DFT results

## C-doped BP (F-43m, 6.25% of B sites substituted, 2.7×10²¹ cm⁻³), periodically repeated neutral dopants, lattice constants fixed at the undoped r2SCAN values, no SOC
TASK on r2SCAN geometries results
remark: the same calculation in HSE06 missed its lab check
m*_opt (electrons): 0.429 m_e
bare plasma frequency ω_p: 2.93 eV

## ZnO (space group P63mc) with 1.39% Ti occupancy of the Zn sites (5.9×10²⁰ Ti atoms per cm³), periodically repeated neutral dopants, lattice constants fixed at the undoped r2SCAN values, no SOC
TASK on r2SCAN geometries results
remark: the same calculation in HSE06 missed its lab check
m*_opt (electrons): 0.474 m_e
bare plasma frequency ω_p: 1.85 eV

## C-doped BAs (F-43m, 6.25% of B sites substituted, 2.3×10²¹ cm⁻³), periodically repeated neutral dopants, lattice constants fixed at the undoped r2SCAN values, no SOC
r2SCAN meta-GGA results
remark: the same calculation in HSE06 missed its lab check; the band is ill-defined at some k-points
m*_opt (electrons): 0.446 m_e
bare plasma frequency ω_p: 2.66 eV

## γ-InSe in space group R3m with Br on 3.12% of its Se sites, N(Br) = 5.3×10²⁰ cm⁻³, layered bulk crystal, neutral dopants repeated periodically, site touching 3 In in the upper half of its layer along z, lattice constants of the undoped crystal (r2SCAN+rVV10), site symmetry 3m, SOC excluded
TASK on r2SCAN+rVV10 geometries results
remark: the same calculation in HSE06 missed its lab check; another form is close in energy, and other methods may prefer it; the sampled k-points may miss some valleys
m*_opt (electrons): 0.416 m_e
bare plasma frequency ω_p: 1.33 eV